Computed values

We ran r²SCAN + SOC on SrSn (Cmcm, No. 63) (r²SCAN geometry, c < a < b setting) and found that its average carrier speed at the Fermi level is 5.22 ×10⁵ m/s.

We ran rev-vdW-DF2 on the reaction Al(CH3)(Cp)* → Al(Cp)* + CH3* on Al/Ir-terminated IrAl(110) and found that its TS Al···C distance (bond cleavage) is 3.39 angstrom, its imaginary frequency of the transition state (magnitude, rigid slab) is 84 cm⁻¹, its net atomic Bader charges summed over the adsorbate in the transition state is 0.06 e and its ZPVE correction to the forward barrier height is -0.04 eV.

When the etch step (*Ge)GeH3 + H(g) → *Ge• + GeH4(g) (H• breaking the last Ge-Ge back bond; once the site has reacted with 2 H2) on dimerized Ge(100)-(2×1) with one terminal Ge-H bond per dimer atom (in-plane cell area of 1.28 nm²) is calculated with r²SCAN+rVV10 (remark: may include the relief of strain in an etched pit), the outward dipole difference per cell, μ_final − μ_initial, between the surfaces after and before the step, with any gaseous product desorbed is 0.01 e Å.

We ran transition-state theory on rev-vdW-DF2//r²SCAN+rVV10 on the reaction MoOF4 → MoOF3* + F* at a full inhibitor layer of acetic acid (bound by AcOH + OH* → C2H3O2* + H2O; 3.4 per nm²), less one molecule per cell, on non-crystalline SiO2 with 4.1 surface OH groups per square nanometer (lateral cell area 1.45 nm², under 10 Pa of gas) (remark: not checked against measurements; one patch of a glass that a learned potential made; the slab has a lower form; with estimated vibrations) and found that its log10 of the first-order rate constant for reaction of the adsorbed species, in s⁻¹, at 400 °C is 2.0.